orthorhombic LiSrFeAs2 (Cccm) was studied in DFT (r2SCAN), where its formation energy from the elements equals -0.8 eV atom⁻¹.